According to r²SCAN, r-BS (R-3m) has a density of 2.46 g/cc, an energy above the lowest-energy combination of other phases of 6 meV/atom and a cohesive energy of 5.05 eV/atom.

In the lab, RbBiF4 (Fm-3m) shows a density of 6.3 g/cm³. According to rev-vdW-DF2, rubidium bismuth fluoride (RbBiF₄) (P2₁/m) has a density of 5.20 g/cc and an energy above the lowest-energy combination of other phases of 27 meV/atom.

At the r²SCAN level, sodium copper niobium sulfide (NaCu₂NbS₄) (Ama2) shows a density of 3.22 g/cc, an energy above the lowest-energy combination of other phases of 24 meV/atom and a cohesive energy of 4.28 eV/atom.

According to r²SCAN+rVV10, LaCu₅PO (P4/nmm) has a density of 7.40 g/cc, an energy above the lowest-energy combination of other phases of 13 meV/atom, a cohesive energy of 4.90 eV/atom and a D(EF) of 0.28 per eV per atom.

At the r²SCAN level, Pt₄Sn₃As₂Se₃ (R3) shows a density of 10.39 g/cc, an energy above the lowest-energy combination of other phases of 29 meV/atom and a cohesive energy of 4.42 eV/atom.

At the r²SCAN+rVV10 level, half-Heusler LiCdSb shows a density of 5.45 g/cc, an energy above the lowest-energy combination of other phases of -52 meV/atom and a cohesive energy of 2.37 eV/atom.

At the r²SCAN level, Ba2CaH2Te2 (I4/mmm) shows a density of 4.48 g/cc, an energy above the lowest-energy combination of other phases of 131 meV/atom and a cohesive energy of 3.56 eV/atom.

At the r²SCAN level, yttrium carbide (Y₄C₇) (P2₁/c) shows a density of 4.58 g/cc, an energy above the lowest-energy combination of other phases of -36 meV/atom, a cohesive energy of 6.79 eV/atom and a D(EF) of 0.00 per eV per atom.

Experimentally, SrAu2Ge2 (I4/mmm) has a density of 9.89 g/cm³ (ThCr2Si2 type, X-ray density, X-ray diffraction). According to r²SCAN, strontium gold germanide (SrAu₂Ge₂) (I4/mmm) has a density of 9.71 g/cc, an energy above the lowest-energy combination of other phases of -7 meV/atom, a cohesive energy of 3.79 eV/atom and a D(EF) of 0.30 per eV per atom.

At the optB86b-vdW level, 2H-WSeS (P63mc) shows a density of 8.48 g/cc and an energy above the lowest-energy combination of other phases of 6 meV/atom.

At the r²SCAN level, yttrium platinum germanide (YPtGe) (Pnma) shows a density of 10.19 g/cc, an energy above the lowest-energy combination of other phases of -82 meV/atom, a cohesive energy of 5.79 eV/atom and a D(EF) of 0.39 per eV per atom.

At the r²SCAN+rVV10 level, calcium palladium hydride (Ca₂PdH₅) (I4mm) shows a density of 3.63 g/cc, an energy above the lowest-energy combination of other phases of 55 meV/atom, a cohesive energy of 3.14 eV/atom and a D(EF) of 0.09 per eV per atom.